hydrogenated amorphous silicon carbide (SiC:H) with 42% H (modelled as Si40C44H60), reaction Si-Si + H2 → Si-H + H-Si of one molecule with one Si-Si bond, at one 2.4 Å bond picked for a low transition state, with the attacked Si bonded to 3 C and 1 Si, and the leaving Si to 3 C and 1 Si at angles of 96°, 101° and 118° to the bond / PBE0-D3(BJ) on r2SCAN+rVV10 geometries (remark: the same calculation in r2SCAN+rVV10 missed its lab check on reaction energies; the glass is a bond-switching model) / energy of reaction from the separated gas molecule and glass, negative when energetically favored: 0.15 eV
aqueous cleavage of the Si-C bond of Si(OH)3-CH2NH2 (a cluster model of a low-k film, as made or after a plasma) by HF, explicit solvation by 3 further H2O, 1 mol dm⁻³ etchant, by an associative mechanism / PBE0-D3(BJ)/SMD//B3LYP-D4 (remark: this method missed its lab check) / effective activation Gibbs energy at 25 °C (maximum rise above the lowest preceding minimum, reactants included): 118.6 kJ/mol / common logarithm of the transition-state theory (TST) rate per bond per second in 1 molar etchant at 25 °C: -8.0
cyclo-CH(CH3)CH2CH2CH2CH2_ads at the Ir(211) surface / rev-vdW-DF2 / d_min(H–Ir), adsorbate H to surface Ir: 1.98 Å / length of the longest C-C bond within the adsorbed species: 1.55 Å / longest carbon-hydrogen bond length in the adsorbate: 1.16 Å
H interstitial in low-density amorphous InGaZnO4 (4.75 g/cm³), 168-atom model no. 5 / r²SCAN (remark: a learned potential made the glass; the activation energy is too high, to judge by measurements) / long-range migration enthalpy E_m from the ground-state site, q = +1: 1.58 eV
monolayer WS2 supported by a polar CuBiP2S6 monolayer, (2×2) on (1×1), polar sheet strained to be commensurate, its out-of-plane polarisation away from the WS2 stacked on its non-Cu side / optB86b-vdW (remark: not checked against measurements) / E_VBM(WS2) − E_VBM(polar layer): 0.507 eV / top of the WS2 valence band referred to the vacuum level under the polar layer: -5.579 eV / CBM of WS2 relative to the CBM of the polar layer: 0.389 eV / vacuum-aligned CBM of WS2 (vacuum reference below the polar layer): -3.688 eV
Al(CH3CH(CH2)CH3)3 + Ti(CH3)Cl3 → Al(CH3CH(CH2)CH3)3Cl + Ti(CH3)Cl2 (all species adsorbed, γ-TiAl(110), Al termination) / harmonic transition-state theory on optB88-vdW//rev-vdW-DF2 (remark: the same calculation in rev-vdW-DF2 missed its lab check on barriers; the saddle is only one stage's, and another may be higher; DFT didn't follow the whole path) / log10 k_fwd (s⁻¹ per site, unit coverages) at 200 °C: 11.2 / log10 k_fwd (s⁻¹ per site, unit coverages) at 300 °C: 11.8 / log10 k_fwd (s⁻¹ per site, unit coverages) at 400 °C: 12.2 / log₁₀(k_−1/s⁻¹), reverse step, per site with θ = 1 for each reacting adsorbate, T = 300 °C: 11.3
AlN, interstitial Zn (Zn_i), q = +2, defect density 1×10²⁰ cm⁻³, without phonon-carrier scattering / r2SCAN + T-matrix and Boltzmann transport (remark: this method missed its lab check on dopants that give free carriers; the defect's scattering is probably a little low) / average rate of phonon scattering by defects at 2 THz: 2.2 ns⁻¹ / average rate of phonon scattering by defects at 3 THz: 230 ns⁻¹ / average rate of phonon scattering by defects at 4 THz: 160 ns⁻¹ / average rate of phonon scattering by defects at 6 THz: 91 ns⁻¹ / average rate of phonon scattering by defects at 8 THz: 140 ns⁻¹ / average rate of phonon scattering by defects at 12 THz: 180 ns⁻¹
MoO2Cl2 adsorbed on (112)-oriented, Si-terminated tetragonal MoSi2 after prior adsorption of 4.8 Cl atoms/nm², lateral cell area: 1.24 nm² / rev-vdW-DF2 (remark: this method missed its lab check on clean surfaces; the surface itself rearranges; the layer rearranges into a higher form than its reference, and a lower one may exist) / binding energy to the surface (negative if bound): -1.38 eV
monoclinic ZrO2(-111), hydroxylated (4.5 bridging OH per nm²), reaction C3H9Si* + H2O → C3H10OSi + H* at a full inhibitor layer of (dimethylamino)trimethylsilane (bound by SiMe3(NMe2) + H* → SiC3H9* + C2H7N; 3.0 per nm²), at a gas pressure of 10 Pa, in a 1.33 nm² simulation cell / transition-state theory on ωB97M-V//r2SCAN+rVV10 (remark: r2SCAN+rVV10 missed its lab check on layers' densities and losses; a lower path may exist; with estimated vibrations) / base-10 logarithm of the per-site net rate in s⁻¹ at 150 °C, assuming no competing reactions: -5.8 / base-10 logarithm of the per-site net rate in s⁻¹ at 250 °C, assuming no competing reactions: -4.7 / base-10 logarithm of the per-site net rate in s⁻¹ at 350 °C, assuming no competing reactions: -3.9 / base-10 logarithm of the per-site net rate in s⁻¹ at 450 °C, assuming no competing reactions: -3.4
Ag at the Σ5 (210)[001] symmetric tilt grain boundary in bcc Mo, 1.13 solute atoms per nm² / r²SCAN (remark: this method missed its lab check) / segregation energy at the most favorable segregation site, referenced to the lowest-energy bulk Mo site (negative means segregation is favorable): -1.20 eV
a-Ta2O5 with an OH site density of 4.7 sites/nm², reaction O-H* + HfCp(OMe)3 → O-Hf(OMe)3* + CpH (HfCp(OMe)3 = (cyclopentadienyl)trimethoxohafnium), at a gas pressure of 10 Pa, in a 1.27 nm² simulation cell / transition-state theory on r2SCAN+rVV10 (remark: this method missed its lab check on sticking probabilities; includes a rearrangement of the surface; one patch of a glass that a learned potential made; the slab has a lower form; with estimated vibrations) / base-10 logarithm of the Arrhenius A factor for reaction from the adsorbed precursor state in s⁻¹ at 250 °C: 14.2 / log10[k(250 °C)/s⁻¹] for the adsorbed precursor state reacting: 3.8
H-terminated Si(111) (initially one H per surface Si) with 5.2 H atoms per nm² replaced by F, recoil ejection of SiF from the surface, 7.459 eV of recoil energy imparted along the outward normal to the entire SiF moiety, attached via 3 Si–Si bonds with its Si lying 1.62 Å beneath the topmost atom, 1.15 nm² simulation cell, 0 K, single run / r2SCAN molecular dynamics / increase in potential energy at t = 146.8 fs: 6.27 eV
an As dangling bond (backed by one As, one Ga and one In) near the interface of Al2O3 on As-terminated In0.5Ga0.5As(001), 1.3 Å into the In0.5Ga0.5As from interface 1, the upper As-terminated (001) face of In0.5Ga0.5As against Al2O3, total charge 0, reaction: As• + H2 → As-H + H / RPBE + transition-state theory with a kT/h prefactor (remark: one path at one site in one model; the released atom ends up bonded, not free; the reactants have a lower arrangement; not checked against measurements) / lg(k_f/s⁻¹), ZPE-corrected, at 125 °C: 4.0 / lg(k_f/s⁻¹), ZPE-corrected, at 400 °C: 7.9
monoanion [RhCl4(H2O)2]⁻ in water solution, singlet with an octahedral ligand arrangement / ωB97M-V/SMD//B3LYP-D4 with no outer waters / q_IAO(Rh): 1.02 e / average IAO charge per Cl ligand: -0.59 e / average intrinsic atomic orbital (IAO) charge per coordinated water molecule: 0.16 e / intrinsic atomic orbital (IAO) charge of the most positive hydrogen: 0.435 e
supported In_3 cluster on hydroxylated α-Al2O3(0001) at a bridging-OH density of 15.3 nm⁻², putative global minimum, unreacted with the surface / PBEsol (remark: the same calculation in r2SCAN+rVV10 missed its lab check) / binding energy per atom relative to isolated adatoms (positive = bound): 0.59 eV / single-atom removal energy, referenced to an isolated adatom on the surface: 1.07 eV / binding energy per atom relative to free atoms (positive = bound): 1.46 eV
isolated neutral N–Ba atom pair, zero of energy at infinitely separated atoms, lowest electronic state obtained / scalar-relativistic r2SCAN (remark: not checked against measurements) / interatomic potential at 0.2 Å: 7168.2 eV / interatomic potential at 0.25 Å: 4416.6 eV / interatomic potential at 0.3 Å: 2913.8 eV / interatomic potential at 0.35 Å: 2030.0 eV / interatomic potential at 0.4 Å: 1459.0 eV / interatomic potential at 0.45 Å: 1062.3 eV
AlAs (F-43m), Si_Al at the (111) intrinsic stacking fault, charge state +1 / PBEsol on r2SCAN geometries (remark: not checked against measurements) / dopant segregation energy at the site closest to the fault plane, taken from the side of the polar fault with the lower dopant energy, negative values meaning segregation is favored: 0.037 eV / dopant segregation energy at the most favorable site near the fault, taken from the side of the polar fault with the lower dopant energy, negative values meaning segregation is favored: 0.006 eV
gas-phase ligand-exchange reaction SiH3N(CH3)2 + SiH2I2 → SiH3I + SiH2IN(CH3)2 / transition-state theory with Eckart tunneling on PW6B95-D3(BJ)//ωB97X-D3(BJ) (remark: not checked against measurements) / log10 k_HPL at 100 °C (k in cm³/molecule/s): -22.6 / log10 k_HPL at 200 °C (k in cm³/molecule/s): -21.2 / log10 k_HPL at 300 °C (k in cm³/molecule/s): -20.3 / log10 k_HPL at 400 °C (k in cm³/molecule/s): -19.6
4H-SiC (P63mc), defect pair of N incorporated on the C sublattice and interstitial O (N_C–O_i), 4H polytype, charge -1, on the C site with 4 Si at 1.89 Å, atom: Si with 1 O at 1.69 Å, 3 C at 1.92 to 1.94 Å and 1 N at 2.07 Å, 1.7 Å from the defect / r2SCAN ΔSCF (remark: such values missed their lab check; the frozen core may make Si's shifts 10 to 20% too large) / silicon 2p core-electron binding energy minus its value at the same site in the defect-free lattice: 0.05 eV / Si 2p XPS chemical shift vs. the mean of all silicon sites in the defect-free crystal: 0.07 eV / initial-state Si 2p binding-energy shift with respect to the corresponding site in the pristine crystal: 0.03 eV / final-state relaxation contribution to the Si 2p BE shift from the perfect-lattice value at the same site: 0.02 eV
amorphous indium gallium zinc oxide with an atomic ratio of In:Ga:Zn = 2:1:1, In atom (with a share of the trapped electrons; neighbours O at 2.17, 2.18 and 2.44 Å; H at 2.10 Å; nearest metal In at 3.03 Å; 1.89 Å from the defect) at an O vacancy holding one H (charge -1; as H on metal; the missing O was bonded to 2 In and 1 Ga; nearest metals In at 1.9 Å, Ga at 2.1 Å, In at 2.3 Å, Zn at 2.7 Å and Zn at 3.2 Å) / HSE06 ΔSCF on r2SCAN geometries (remark: not checked against measurements; a learned potential made the glass; it may ionize in a larger cell; metals trap two of the electrons, and in HSE06 such forms are almost never as stable as charge +1; without the cell's charged background, about 0.2 eV higher per unit of positive charge) / E_B(In 3d) − ⟨E_B(In 3d, defect-free film)⟩: -0.47 eV
isolated neutral Pd–Hg atom pair, zero of energy at infinitely separated atoms, lowest electronic state obtained / scalar-relativistic r2SCAN (remark: not checked against measurements) / interatomic potential at 0.9 Å: 468.1 eV / interatomic potential at 1 Å: 297.2 eV / interatomic potential at 1.1 Å: 192.0 eV / interatomic potential at 1.2 Å: 125.7 eV / interatomic potential at 1.3 Å: 82.23 eV / interatomic potential at 1.4 Å: 53.54 eV
single Cu adatom on the W(110) surface whose outermost layer is one-quarter Al / transition-state theory on r2SCAN+rVV10 (remark: not checked against measurements; the added element's arrangement is assumed) / hopping rate per path in the easiest direction at 25 °C: 5000 s⁻¹ / hopping rate per path in the easiest direction at 100 °C: 250000 s⁻¹ / hopping rate per path in the easiest direction at 250 °C: 2.2e+07 s⁻¹ / hopping rate per path in the easiest direction at 400 °C: 2.6e+08 s⁻¹
ZrSi2 (Cmcm), P incorporated on the Si sublattice (P_Si), 4c silicon site, first neighbor another silicon atom 2.60 Å away / r²SCAN / relaxation volume V_rel calculated with a supercell of 216 lattice sites: 0.1 Å³ / nearest defect atom–Si distance: 2.64 Å / Bader charge of the P defect atom: -1.06 e
GaAs(110), with one OH on each top Ga and one H on each top As, surface Ga atom (bonded to O and 3 As; 1.4 Å below the surface's top heavy atom; one of 6 alike) / r2SCAN ΔSCF on r2SCAN+rVV10 geometries (remark: its lab check passed, but had no case like this; the surface is metastable, as it has a lower form) / Ga 2p3/2 binding energy shift relative to the substrate peak: 0.04 eV / initial-state term of ΔE_B(Ga 2p3/2) relative to the substrate line: -0.42 eV / final-state component of the Ga 2p3/2 CLS (referenced to the substrate line): 0.46 eV